Simulation summary

clean Ru(0001) surface, reaction Ru(tmm)(CO)3 → C7H5O3Ru* + H* (by C-H scission; Ru(tmm)(CO)3 = tricarbonyl(trimethylenemethane)ruthenium) at a full inhibitor layer of butylsilane (bound by SiH3(nBu) → SiC4H10* + H2; 6.3 per nm²), less one molecule per cell,, 1.57 nm² slab cell, gas phase at 10 Pa | transition-state theory on rev-vdW-DF2//r2SCAN+rVV10 (remark: not checked against measurements; from a constrained structure, not a true saddle; the inhibitors move aside, over an unknown barrier; the reference layer relaxed to a lower form; with estimated vibrations) | log10 of the rate constant of the reaction from the adsorbed state in s⁻¹ (250 °C) -34.6
a-HfO2 with a surface OH coverage of 6.7 per nm², reaction O-H* + HfCpCl3 → O-HfCl3* + CpH (HfCpCl3 = trichloro(cyclopentadienyl)hafnium) at a full inhibitor layer of acetylacetone (enol) (bound by Hacac + OH* → C5H7O2* + H2O; 3.3 per nm²), less one molecule per cell,, in-plane cell area 1.19 nm² | r2SCAN+rVV10 (remark: not checked against measurements; one patch of a glass that a learned potential made) | transition-state energy (relative to the separated reactants) 0.88 eV | activation barrier (from the adsorbed state) 1.39 eV | shift of the transition-state energy by the inhibitor (inhibited less uninhibited surface, each at its best site) 2.12 eV | reaction energy (from the separated reactants to the adsorbed products) 0.15 eV | reaction energy (from the separated reactants to the separated products) -1.45 eV
clean W(110) surface, H2 adsorbed on a full inhibitor layer of diethyl sulfide (bound by Et2S → C2H5S* + C2H5*; 2.7 per nm²), in-plane cell area 1.48 nm² | transition-state theory on optB88-vdW//r2SCAN+rVV10 (remark: r2SCAN+rVV10 missed its lab check on layers' densities and losses; the reference surface relaxed to a lower form) | log10 of the rate constant of molecular desorption in s⁻¹ (150 °C) 11.1 | log10 of the rate constant of molecular desorption in s⁻¹ (250 °C) 11.0 | log10 of the rate constant of molecular desorption in s⁻¹ (350 °C) 11.0 | log10 of the rate constant of molecular desorption in s⁻¹ (450 °C) 10.9
clean Mo(110) surface, reaction Ta(NtBu)(NMe2)3 → Ta(NtBu)(NMe2)2* + NMe2* (Ta(NtBu)(NMe2)3 = (tert-butylimido)tris(dimethylamido)tantalum) at a full inhibitor layer of butanethiol (bound by BuSH → C4H9S* + ½ H2; 5.9 per nm²), 1.54 nm² slab cell, gas phase at 10 Pa | transition-state theory on r2SCAN+rVV10 (remark: not checked against measurements; from a constrained structure, not a true saddle; with estimated vibrations) | log10 of the prefactor of the reaction from the adsorbed state in s⁻¹ (250 °C) 9.7 | log10 of the rate constant of the reaction from the adsorbed state in s⁻¹ (250 °C) -68.2
bare (100)-oriented Ge surface reconstructed into a p(2×2) pattern of tilted dimers, reaction Si3H8 → SiH2(SiH3)* + SiH3*, in-plane cell area 1.28 nm² | HSE06-D3(BJ)//r2SCAN+rVV10 (remark: r2SCAN+rVV10 missed its lab check on barriers; a lower path may exist) | activation barrier (from the adsorbed state) 1.10 eV | transition-state energy (relative to the separated reactants) 0.00 eV
a-SiO2 with a surface OH coverage of 4.1 per nm², reaction O-H* + Ru(EtCp)2 → O-Ru(EtCp)* + EtCpH (Ru(EtCp)2 = bis(ethylcyclopentadienyl)ruthenium) at a full inhibitor layer of pivalic acid (bound by tBuCOOH + OH* → C5H9O2* + H2O; 2.8 per nm²), less one molecule per cell,, 1.45 nm² slab cell, gas phase at 10 Pa | transition-state theory on rev-vdW-DF2//r2SCAN+rVV10 (remark: not checked against measurements; an unconfirmed saddle; one patch of a glass that a learned potential made; the slab has a lower form; with estimated vibrations) | log10 of the reaction probability per collision (250 °C) -19.8
TiN(111) with a full monolayer of O at the next-layer N lattice sites and 1/3 ML H bonded to O, tetrakis(dimethylamido)hafnium adsorbed on a full inhibitor layer of 3-hexyne (bound by hexyne + H* → C6H11*; 3.1 per nm²), in-plane cell area 1.62 nm² | r2SCAN+rVV10 (remark: not checked against measurements) | molecular adsorption energy (negative if bound) -0.70 eV
amorphous Al2O3 with 7.2 F per nm², reaction Hf(MeCp)2Me(OMe) → Hf(MeCp)2(OMe)* + Me* (Hf(MeCp)2Me(OMe) = methoxo(methyl)bis(methylcyclopentadienyl)hafnium), 2.22 nm² cell | r2SCAN+rVV10 (remark: not checked against measurements; a structure isn't fully relaxed; one patch of a glass that a learned potential made; the slab has a lower form) | reaction energy (from the separated reactants to the adsorbed products) -1.34 eV
clean Cu(100) surface, reaction Ru(tmm)(CO)3 → C7H5O3Ru* + H* (by C-H scission; Ru(tmm)(CO)3 = tricarbonyl(trimethylenemethane)ruthenium), in-plane cell area 1.01 nm² | rev-vdW-DF2//r2SCAN+rVV10 (remark: r2SCAN+rVV10 missed its lab check on barriers; the adsorbed molecule has a nearly broken bond) | activation barrier (from the adsorbed state) 1.65 eV
bare cubic TaN(100), distorted versus amorphous SiO2 with 4.1 OH per nm², initial uptake of dichlorobis(cyclopentadienyl)hafnium with no inhibitor, precursor at 10 Pa | transition-state theory on optB88-vdW//r2SCAN+rVV10 (no better than guessing on published processes) (remark: r2SCAN+rVV10 missed its lab check on sticking probabilities; first steps on ideal surfaces, not a film's selectivity; one patch of a glass that a learned potential made; the reference surface relaxed to a lower form; the slab has a lower form; this approach missed its lab check on selectivity; uptake on SiO2 may be too low; uptake on TaN(100) may be too high) | log10 of the uptake rate on TaN(100) over that on SiO2 (250 °C) 2.2 | log10 of the uptake rate on TaN(100) over that on SiO2 (350 °C) 3.0
Si(100)-(2×1), with one NH2 and one H on each dimer, and every NH2 on the same side of the row, MoO2Cl2 adsorbed on a full inhibitor layer of butanethiol (bound by BuSH + NH2* → C4H9S* + NH3; 3.4 per nm²), less one molecule per cell,, 1.18 nm² cell | r2SCAN+rVV10 | shortest distance from the molecule's Cl to the surface's H 2.42 Å | shortest distance from the molecule's Mo to the surface's N 2.31 Å | height of the precursor's Mo above the undisturbed layer's top heavy atom -1.8 Å
wurtzite CoO(0001) with 5.7 bridging OH per nm² (a model of cobalt's native oxide), reaction O-H* + MoO2Cl2 → O-MoO2Cl* + HCl at a full inhibitor layer of acetylacetone (enol) (bound by Hacac + OH* → C5H7O2* + H2O; 2.8 per nm²), less one molecule per cell,, 1.40 nm² cell, gas at 10 Pa | transition-state theory on rev-vdW-DF2//r2SCAN+rVV10 (remark: not checked against measurements; other bonds change too; this method nearly closes the oxide's gap; with estimated vibrations) | Arrhenius activation energy of desorption of the gaseous product (400 °C) 0.47 eV | log10 of the rate constant of desorption of the gaseous product in s⁻¹ (400 °C) 12.7
amorphous Si3N4 with 4.3 NH2 and 4.3 NH per nm², tricarbonyl(trimethylenemethane)ruthenium adsorbed on a full inhibitor layer of pinacolborane (bound by HBpin + H* → BC6H12O2* + H2; 1.7 per nm²), 1.16 nm² cell | optB88-vdW//r2SCAN+rVV10 (remark: not checked against measurements; one patch of a glass that a learned potential made; the slab has a lower form) | molecular adsorption energy (negative if bound) -0.76 eV
disordered RuO2 layer on Ru(0001), with 3.8 OH per nm² (a model of ruthenium's native oxide), reaction O-H* + MoO2Br2 → O-MoO2Br* + HBr, 1.57 nm² cell, gas at 10 Pa | transition-state theory on rev-vdW-DF2//r2SCAN+rVV10 (remark: not checked against measurements; its electronic state is in doubt; one patch of a glass that a learned potential made; the product isn't quite the equation's) | Arrhenius activation energy of desorption of the gaseous product (250 °C) 0.48 eV | log10 of the rate constant of desorption of the gaseous product in s⁻¹ (250 °C) 10.1